Simulation summary

We ran optB88-vdW//r2SCAN+rVV10 on the reaction [C4H9Si]H* + Ru(EtCp)2 → [C4H9Si]Ru(EtCp)* + EtCpH (Ru(EtCp)2 = bis(ethylcyclopentadienyl)ruthenium) at a full inhibitor layer of butylsilane (bound by SiH3(nBu) → SiC4H10* + H2; 6.3 per nm²), less one molecule per cell, on Ru(0001) (clean surface) (1.57 nm² cell) (remark: not checked against measurements; from a constrained structure, not a true saddle; the reference layer relaxed to a lower form) and found that its transition-state energy referenced to the reactants at infinite separation is 8.07 eV and its activation energy from the adsorbed state is 8.94 eV.
When H2O adsorbed on a full inhibitor layer of methanethiol (bound by MeSH + OH* → CH3S* + H2O; 3.3 per nm²) on amorphous HfO$_2$ with 6.7 OH per 100 Å² of surface (1.19 nm² cell) is calculated with rev-vdW-DF2//r2SCAN+rVV10 (remark: r2SCAN+rVV10 missed its lab check on layers' densities and losses; one patch of a glass that a learned potential made), the adsorption energy for molecular (undissociated) adsorption, negative if favorable is -0.42 eV.
We ran optB88-vdW//r2SCAN+rVV10 on tricarbonyl(1,3-cyclohexadiene)ruthenium adsorbed on a full inhibitor layer of aniline (bound by aniline → C6H6N* + ½ H2; 4.5 per nm²) on clean (100) surface of TiN (1.78 nm² cell) (remark: not checked against measurements) and found that its adsorption energy for molecular (undissociated) adsorption, negative if favorable is -0.62 eV.
When the reaction C2H5S* → C2H5* + S* at a full inhibitor layer of diethyl disulfide (bound by Et2S2 → 2 C2H5S*; 2.7 per nm²) on W(110) (clean surface) (1.48 nm² cell) is calculated with RPBE//r2SCAN+rVV10 (remark: r2SCAN+rVV10 missed its lab check on layers' densities and losses), the activation energy is 0.42 eV.
We ran optB88-vdW//r2SCAN+rVV10 on bis(1-dimethylamino-2-propoxo)copper adsorbed on amorphous SiO$_2$ with 4.1 OH per 100 Å² of surface (1.45 nm² cell) (remark: not checked against measurements; one patch of a glass that a learned potential made; the slab has a lower form) and found that its adsorption energy for molecular (undissociated) adsorption, negative if favorable is -2.25 eV.
When the reaction C5H14NSi* → CH2* + C4H12NSi* at a full inhibitor layer of (dimethylamino)trimethylsilane (bound by SiMe3(NMe2) → SiC5H14N* + ½ H2; 1.9 per nm²) on Cu(110) (clean surface) (1.08 nm² cell) is calculated with transition-state theory on rev-vdW-DF2//r2SCAN+rVV10 (remark: r2SCAN+rVV10 missed its lab check on layers' densities and losses; faster ways of decomposing weren't searched; the product can fall back, so it assumes a further step that takes 1 s; the products may lie far above their lowest places; the saddle may be that of another motion; with estimated vibrations), the log10 of the site-normalized net reaction rate in s⁻¹ at 150 °C, with competing channels neglected is -13.0, the log10 of the site-normalized net reaction rate in s⁻¹ at 250 °C, with competing channels neglected is -10.5, the log10 of the site-normalized net reaction rate in s⁻¹ at 350 °C, with competing channels neglected is -8.8 and the log10 of the site-normalized net reaction rate in s⁻¹ at 450 °C, with competing channels neglected is -7.6.
We ran transition-state theory on optB88-vdW//r2SCAN+rVV10 on the reaction Ru(tmm)(CO)3 → Ru(tmm)(CO)2* + CO (Ru(tmm)(CO)3 = tricarbonyl(trimethylenemethane)ruthenium) at a full inhibitor layer of pyridine (bound by pyridine → pyridine*; 1.9 per nm²) on disordered RuO$_2$ on Ru(0001) with an OH density of 3.8 nm⁻² (ruthenium native-oxide model) (1.57 nm² cell, gas at 10 Pa) (remark: not checked against measurements; from a constrained structure, not a true saddle; its electronic state is in doubt; one patch of a glass that a learned potential made; the reference layer relaxed to a lower form; the true top may be higher; with estimated vibrations) and found that its log10 of the site-normalized net reaction rate in s⁻¹ at 150 °C, with competing channels neglected is -6.1, its log10 of the site-normalized net reaction rate in s⁻¹ at 250 °C, with competing channels neglected is -4.9 and its log10 of the site-normalized net reaction rate in s⁻¹ at 350 °C, with competing channels neglected is -4.3.